First-principles data

Formula  Space group  System  Method  Remark  Result
gaseous Ga(EtCp)Me⁺  -  singlet, cation of: (ethylcyclopentadienyl)(methyl)gallium  ωB97X-D3(BJ)  -  zero-point energy EZP 4.861 eV
gas-phase dissociative electron attachment e⁻ + GaH2(SMe) → GaH2⁻ + SMe  -  -  ωB97M-V//ωB97X-D3(BJ)  not checked against measurements  0 K thermochemical limit for the reaction 2.34 eV
aqueous-phase complexation reaction WO2(OH)2(H2O)2 + C6H5NO2 ⇌ WO2(C6H4NO2)(OH)(H2O) + 2 H2O  -  ligand, in any protonation state: picolinate  ωB97M-V/SMD//B3LYP-D4 with no outer waters  not checked against measurements, and ωB97M-V/SMD's mean absolute error on binding constants is 8.1 log units  decimal logarithm of the equilibrium constant K at 25 °C 6.2; standard reaction free energy ΔG° at 25 °C -35.2 kJ mol⁻¹
initially unpassivated copper (111) surface with sulfur adsorbed to an areal density of 4.6 atoms/nm²  -  0.66 nm² surface cell  r2SCAN+rVV10  -  Q_Bader (mean, before modification) of surface Cu that ends up bonded to 1 added S -0.03 e; mean net atomic charge (Bader) after modification, surface Cu with 1 added S neighbors 0.15 e; pre-modification average Cu–Cu back-bond distance (bonds that remain unbroken) at surface Cu sites that bind 1 added S 2.513 Å; mean bond distance from surface Cu carrying 1 added S to its back-bonded Cu neighbours, intact bonds, after modification 2.520 Å
a-InGaZnO4  -  Zn atom (neighbours O at 1.86, 1.98 and 2.05 Å; nearest metal Ga at 2.76 Å; 1.9 Å from the defect) at an O vacancy (charge +1; the missing O was bonded to 2 Ga and 1 Zn; nearest metals Ga at 1.7 Å, Zn at 1.9 Å, In at 2.8 Å, Ga at 2.8 Å and In at 3.4 Å)  r2SCAN meta-GGA  a learned potential made the glass; this form is never the stable one in HSE06  s-orbital spin population in the atom's PAW sphere 0.027 electrons; p-projected spin density integrated over the atomic PAW sphere 0.042 electrons; d spin density integrated over the atom's PAW sphere 0.023 electrons
the gas-phase ligand exchange MoF6 + AlH(CH3)2 → MoHF5 + Al(CH3)2F  -  -  ωB97M-V//ωB97X-D3(BJ)  not checked against measurements  enthalpy of the singlet transition state for step 1 of 2 relative to the separated reactants at 298 K -3.8 kJ mol⁻¹
Ge(100)-(2×1), with one H on each dimer atom  -  band of the antisymmetric Mo-O stretch of O bonded to Mo (one mode per cell) at the reacting site after the step Ge-H* + MoO2Cl2 → Ge-MoO2Cl* + HCl, 1.3 nm² cell  DFT (PBEsol)  not checked against measurements; the product may have lower forms; rough, from few k-points  infrared intensity per cell, sum of the two in-plane polarizations 150 km/mol
Sc(CH3NC(CH3)NCH2)(Me-amd)2 adsorbed on Sc/Si-terminated ScSi(010) (axes c < a < b)  -  Me-amd: N,N'-dimethylacetamidinate  optB88-vdW//rev-vdW-DF2  the same calculation in rev-vdW-DF2 missed its lab check; the program warned about an electronic state  formation energy w.r.t. Sc(s) + CH4(g) + NH3(g) + H2(g) 5.55 eV
Si  Fd-3m  As on Si's site at the Frank partial of interstitial type, Burgers vector 1/3⟨111⟩, line along ⟨110⟩, fault plane (111), core structure: 5/7 ring, with every atom fourfold, one defect per 15.4 Å of line  r2SCAN meta-GGA  this method missed its lab check  defect–dislocation interaction energy, attraction counted as positive, Fermi energy 0.16 eV above the valence band edge 0.32 eV; defect–dislocation interaction energy, attraction counted as positive, Fermi energy 0.42 eV above the valence band edge 0.32 eV
TiAlN2  I41/amd  ruthenium-for-aluminum substitution (Ru_Al), chemically ordered alloy  PBEsol on r2SCAN geometries  not checked against measurements  Ru impurity formation energy, referenced to bulk Ru and bulk Al 3.09 eV
the gas-phase dissociative ionization e⁻ + SnH3(NMe2) → SnH3 + NMe2⁺ + 2 e⁻  -  -  r2SCAN-D4//ωB97X-D3(BJ)  not checked against measurements; a ground state's spin is unsure; the ion is taken intact, though it has a lower isomer  0 K thermochemical limit for the reaction 10.87 eV
single gas-phase pair of neutral Cu and Sr atoms  -  lowest state found, referenced to the free atoms  scalar-relativistic Hartree-Fock  not checked against measurements  two-body interaction energy at 1.2 Å separation 48.90 eV; two-body interaction energy at 1.3 Å separation 32.51 eV; two-body interaction energy at 1.4 Å separation 21.98 eV; two-body interaction energy at 1.5 Å separation 15.20 eV; two-body interaction energy at 1.6 Å separation 10.81 eV; two-body interaction energy at 1.8 Å separation 5.861 eV
β-Ga2O3  -  fluorine-for-oxygen substitution (F_O), O_3c site (2 oct. Ga nearest neighbors), charge +1 e, defect conc. 1E20/cm³, w/o free-carrier scattering, directional avg.  r2SCAN + T-matrix and Boltzmann transport  this method missed its lab check on dopants that give free carriers  lattice thermal conductivity κL at 300 K in the mass-only approximation for defect scattering 18.7 W/mK
corundum (Al2O3)  -  carbon-germanium pair (C_O–Ge_Al), charge -1, C1 symmetry, local vibrational mode: the 2nd highest of 2  HSE06 at r2SCAN's lattice  its lab check passed, but had no case like this  ν_harm 954 cm^-1
gaseous SiH3(OCH2CF3)  -  name: (2,2,2-trifluoroethoxy)silane  ωB97M-V without VV10//ωB97X-D3(BJ)  -  μ 1.80 D
gas-phase dissociative electron attachment e⁻ + SiF3(OPh) → SiF3 + OPh⁻  -  -  PBE0-D3(BJ)//ωB97X-D3(BJ)  not checked against measurements  0 K thermochemical limit for the reaction 2.17 eV
4H-SiC  P63mc  vacancy-hydrogen pair (V_C–H_i), most stable configuration of each charge state  HSE06 hybrid DFT  not checked against measurements  charge-state transition level (1+/0) referenced to the VBM 2.03 eV; pressure derivative of the (+1/0) level position above the valence-band maximum 1 meV/GPa; pressure derivative of the (+1/0) level depth below the conduction-band minimum 1 meV/GPa
clean (10-10)-oriented AlN surface  -  F atom (bonded to Si, and to Al of the surface; one of 2 alike) of intact adsorbed SiF4, adsorbate coverage of 1.08 per nm²  r2SCAN ΔSCF on r2SCAN+rVV10 geometries  its lab check passed, but had no case like this; at best metastable, as a reacted form is lower; less sure, as electrons probably drifted into a level that the hole pulls down  EB(F 1s) (adsorbate-free surface E_vac = 0, calibrated to one experimental line) 694.57 eV
gaseous iPr  -  name: isopropyl radical  ωB97M-V//ωB97X-D3(BJ)  not checked against measurements  vertical ionization energy 7.57 eV
attack of aqueous HO2⁻ on the Si model cluster Si(OH)3-SiH3 that splits the Si–Si bond while preserving the anion's O–O linkage  -  extra explicit waters: 3, etchant: 1 M, mechanism: associative  PBE0-D3(BJ)/SMD//B3LYP-D4  this method missed its lab check  ΔG of the reactant complex vs. separated reactants (25 °C) -21.2 kJ mol⁻¹; Gibbs free energy of the first transition state (Si-O bond formation) relative to the separated reactants at 25 °C 18.1 kJ mol⁻¹; Gibbs free energy of the first intermediate (adduct) relative to the separated reactants at 25 °C 4.0 kJ mol⁻¹; ΔG(separated reactants → TS2) for Si–Si bond cleavage at 25 °C 33.0 kJ mol⁻¹; ΔG of the second intermediate vs. separated reactants (bond broken, new group bound to the center, 25 °C) -2.3 kJ mol⁻¹; TS3 free energy referenced to the free reactants (H transfer, 25 °C) 1.1 kJ mol⁻¹
Ta_3/ML-WS2 (ML = monolayer)  -  lowest-energy isomer identified, without surface reaction  r2SCAN+rVV10  this method missed its lab check; a much lower form may have been missed; rests on an intact structure that is metastable against reacting with the surface  E_detach (one atom to an isolated adatom) 4.73 eV
dissociation of adsorbed C2H2 into adsorbed CHC and an adsorbed H atom on Si-terminated PtSi(011) (axes b < a < c)  -  -  optB88-vdW//rev-vdW-DF2  not checked against measurements  surface reaction energy ΔE, each adsorbate in its own cell 0.59 eV
Σ11 (441)/(-2-25)[1-10] asymmetric tilt grain boundary in CsCl-type RuAl  -  -  DFT (PBEsol)  not checked against measurements  γGB 1.751 J m-2
HfF4(100)  -  reaction Hf* + F* + SiH4(g) → HfH* + SiH3F(g) at a top Hf atom (originally bonded to 6 F), 1.52 nm² cell  ωB97M-V//r2SCAN+rVV10  not checked against measurements  reaction energy for uptake of the ligand 1.18 eV